Task: estimate the r2SCAN+rVV10 with HSE06 band edges result for orthorhombic SiS$_{2}$(110) covered by tetragonal ZnCN$_{2}$(100) (remark: this method missed its lab check).
Answer: valence offset (film less substrate) 0.30 eV and conduction offset (film less substrate) 1.35 eV

Task: estimate the r2SCAN+rVV10 result for hexagonal InN(11$\bar{2}$0) on top of tetragonal AlInAs$_{2}$(001) [zincblende (100)].
Answer: shortest distance across 1.87 Å

Task: estimate the r2SCAN+rVV10 result for Sr$_{2}$P in P$\bar{3}$m1, no. 164.
Answer: states at Fermi level 0.31 per eV per atom and unenhanced Sommerfeld coefficient 2.22 mJ/(mol K²)

Q: What does r2SCAN + spin-orbit coupling give for HfTiMn2 in P4/mmm?
A: The orbital moments (spins along c, Hf) is -0.111 μB, the orbital moments (spins along a, Hf) is -0.068 μB and the orbital moments (spins along a, Ti) is -0.026 μB.

Task: estimate the r2SCAN result for the 193Ir Mössbauer resonance in CsIr$_{2}$As$_{2}$ in I4/mmm, no. 139.
Answer: quadrupole splitting (Ir) 1.76 mm/s, field gradient Vzz (Ir) 11.4 ×10²¹ V/m² and field gradient's asymmetry (Ir) 0.00

Q: What does r2SCAN give for Sc$_{3}$Pt in Pnma, no. 62?
A: The field gradient Vzz (Pt) is 22.4 ×10²¹ V/m² and the field gradient's asymmetry (Pt) is 0.35.

Task: estimate the r2SCAN with HSE06 band edges result for Sn on Ba's site in Ba2TiSnO6 in Fm-3m (in the growth that favours it most) (remark: further charges may be stable).
Answer: formation energy with Fermi level at valence band top (charge +1) -0.27 eV and formation energy with Fermi level at valence band top (charge 0) 1.25 eV

Q: What does r2SCAN give for Na$_{6}$IrO$_{6}$ in R$\bar{3}$, no. 148?
A: The quadrupole coupling size (Ir) is 0.511 MHz and the highest NQR line (Ir) is 0.255 MHz.

Task: estimate the r2SCAN with HSE06 band edges result for Al on Zr's site in CaZrGeO5 in P-1 (site 1a at 0 0 0, in the growth that favours it most) (remark: further charges may be stable).
Answer: formation energy with Fermi level in mid gap 0.84 eV

Q: What does r2SCAN + spin-orbit coupling give for Sb$_{4}$SiTe$_{7}$ in P$\bar{3}$m1, no. 164 (remark: The undoped crystal's own electrons and holes change the coefficient by 10 μV/K or more up to 10¹⁸ per cm³ at 300 K, up to 10¹⁹ at 600 K and up to 10²⁰ at 900 K, and the second set's often at heavier doping and lower temperature too. Those values hang on the gap, and on giving electrons and holes the same relaxation time. r2SCAN usually makes a gap too narrow. HSE06 gives these bands a gap of 0.08 eV)?
A: The undoped Seebeck coefficient with scattering by density of states (300 K) is 35 μV/K, the undoped Seebeck coefficient with scattering by density of states (600 K) is 21 μV/K and the undoped Seebeck coefficient with scattering by density of states (900 K) is 15 μV/K.

Q: What does r2SCAN + spin-orbit coupling give for Nb$_{5}$W$_{4}$Fe in P4/mmm, no. 123?
A: The magnetic anisotropy constant is 0.65 MJ/m³ and the magnetic anisotropy energy is 0.67 meV per magnetic atom.

Task: estimate the r2SCAN result for BaPdPtZn in R3m.
Answer: field gradient Vzz (Pt) 26.2 ×10²¹ V/m² and field gradient's asymmetry (Pt) 0.00

Q: What does r2SCAN + spin-orbit coupling give for FePd$_{5}$P in P4/mmm, no. 123?
A: The magnetic anisotropy constant is -0.014 MJ/m³ and the magnetic anisotropy energy is -0.0087 meV per magnetic atom.

Q: What does r2SCAN + spin-orbit coupling give for RaMn2P2 in I4/mmm?
A: The orbital moments (spins along c, Mn) is 0.006 μB and the orbital moments (spins along a, Mn) is 0.007 μB.

Task: estimate the r2SCAN result for SrAu$_{2}$Sb in Cmcm, no. 63.
Answer: quadrupole coupling size (Au) 158 MHz and highest NQR line (Au) 91.0 MHz

Q: What does r2SCAN give for HfZrAu$_{2}$Ga$_{2}$ in P$\bar{6}$m2, no. 187?
A: The field gradient Vzz (Au) is 4.71 ×10²¹ V/m², the field gradient's asymmetry (Au) is 0.00, the quadrupole coupling size (Au) is 62.3 MHz and the highest NQR line (Au) is 31.1 MHz.